Simulation summary

single Ru atom adsorbed on the Cu(100) surface at 1/4 ML I coverage
functional: r²SCAN+rVV10
remark: the added element's arrangement is assumed
nearest-neighbour distance to Cu at the preferred adsorption site: 2.51 Å
height h at the preferred adsorption site, above the top atom of the clean surface: -0.35 Å
atoms-in-molecules (AIM) charge at the lowest-energy site: 0.07 e
adatom spin moment magnitude (Hirshfeld) at the preferred adsorption site: 1.82 μB